Simulation summary

## Al7BN8 (space group Cm, monoclinic), gallium at the boron position (Ga_{B}), ordered alloy
hybrid DFT (HSE06) results
remark: this charge state isn't settled
distance from the Ga atom to its nearest neighbour, N (charge 0): 1.95 Å
displacement of the Ga atom from the lattice site (charge 0): 0.05 Å
distance from the Ga atom to its nearest neighbour, N (charge -2): 1.95 Å
displacement of the Ga atom from the lattice site (charge -2): 0.05 Å